DFT results

PBE predicts that orthorhombic calcium manganite (100) (10.7 Å film) (remark: not the ground state) has an electron affinity of 5.13 eV. LDA gives a 2D form of BiSb3Se3Te3 (Cm) (2 layers) an electron affinity of 5.04 eV. PBEsol predicts that a sheet of In2SeS (remark: doubtful) has an electron affinity of 4.32 eV. r2SCAN predicts that the (010) surface of sanmartinite (zinc tungstate) (11.4 Å film) has an electron affinity of 4.06 eV. PBE predicts that the (010) surface of SiCO4 (Cc) (7.8 Å film) has an electron affinity of 2.85 eV. PBE+D3(BJ) predicts that Al3AsSb2 (010) (Imm2) (19.1 Å film) has an electron affinity of 4.22 eV. PBEsol predicts that a 2D form of Hf2Zr3S10 has an electron affinity of 5.37 eV. PBEsol predicts that 2H-SiGe (10-10) (13.6 Å film, hydrogen-capped) has an electron affinity of 3.69 eV. r2SCAN+rVV10 gives a 2D form of ScGeSbTe4 (R3m) (1 layer) (remark: doubtful) an electron affinity of 4.55 eV. PBE predicts that MgHg4Te5 (100) (I-4m2) (6.9 Å film) has an electron affinity of 3.75 eV. r2SCAN gives MgCd2Zn3O6 (10-10) (P31m) (10.2 Å film) an electron affinity of 4.35 eV. LDA predicts that Cu2GaBSe4 (100) (I-4) (5.3 Å film) has an electron affinity of 5.03 eV. Experimentally, TiO2 (rutile, P42/mnm) has an electron affinity of 3.9 eV (approximate). LDA gives brookite titanium dioxide (010) (Pbca) (4.6 Å film) an electron affinity of 5.12 eV. When CuInSe2 (chalcopyrite, I-42d) is measured, the electron affinity is 4.58 eV (300 K). LDA gives chalcopyrite copper indium diselenide (110) (8.2 Å film) an electron affinity of 4.55 eV. PBEsol gives CuYOS (11-20) (R3m) (7.6 Å film) an electron affinity of 2.45 eV. PBE predicts that Cs2LiVS4 (100) (Fddd) (5.8 Å film) has an electron affinity of 3.31 eV. PBEsol predicts that a sheet of HgGeBr6 has an electron affinity of 5.32 eV. Measurements on CdTe (zinc blende, F-43m) find an electron affinity of 4.28 eV (300 K). PW91 predicts that the (110) surface of zinc-blende CdTe (F-43m) (9.3 Å film) has an electron affinity of 3.85 eV. r2SCAN gives a 2D form of GaB3N3As (Cm) (1 layer) (remark: doubtful) an electron affinity of 2.66 eV. PBE predicts that the (0001) surface of ilmenite-type ZnTiO3 (R-3) (4.7 Å film) has an electron affinity of 3.17 eV. PBE predicts that TiBi2AlO6 (11-20) (R-3) (11.1 Å film) has an electron affinity of 3.66 eV. revTPSS gives a (11-20)-oriented film of yttrium orthoaluminate (YAlO3) (about 11 Å thick (on the ordered crystal's own axes)) an electron affinity of 2.29 eV. PBEsol gives Ga2AlAsSb2 (100) (Imm2) (8.6 Å film) an electron affinity of 4.25 eV. r2SCAN predicts that Si2GeSn (11-20) (R3m) (6.2 Å film, hydrogen-capped) has an electron affinity of 3.14 eV.